{"formula": "AuFeBrCl3", "sg": "P1", "xc": "r2SCAN+U+rVV10", "formation energy from the elements [eV atom⁻¹]": -0.6}
{"formula": "Ti3O3N2", "sg": "Cm", "xc": "DFT-r2SCAN", "bulk modulus divided by modulus of rigidity": 2.19, "v_l [km/s]": 9.06, "shear wave velocity [km/s]": 4.83, "average sound velocity [km/s]": 5.40, "Debye characteristic temperature [K]": 714, "amorphous limit of the lattice thermal conductivity [W/m-K]": 2.1}
{"formula": "Pd4Ca7Sr3", "sg": "C2/m", "xc": "DFT-r2SCAN", "plasma frequency ω_p [eV]": 2.17, "root mean square (RMS) electron velocity on the Fermi surface [×10⁵ m/s]": 3.04, "product of resistivity and mean free path [×10⁻¹⁶ Ω m²]": 34.4, "lowest Drude plasma frequency [eV]": 1.91, "largest principal plasma frequency [eV]": 2.33, "resistivity × MFP along the best axis [×10⁻¹⁶ Ω m²]": 30.9}
{"formula": "MoSi", "sg": "Pnma", "xc": "DFT-r2SCAN", "free-carrier plasma energy without interband screening [eV]": 1.55, "smallest eigenvalue of the unscreened plasma frequency tensor [eV]": 1.11, "first (lowest) plasmon energy [eV]": 22.18, "fraction of incident sunlight absorbed by an opaque specimen [%]": 46, "luminous transmittance T_lum for a 10 nm thin film [%]": 24, "bandwidth of hyperbolic dispersion [eV]": 0.00}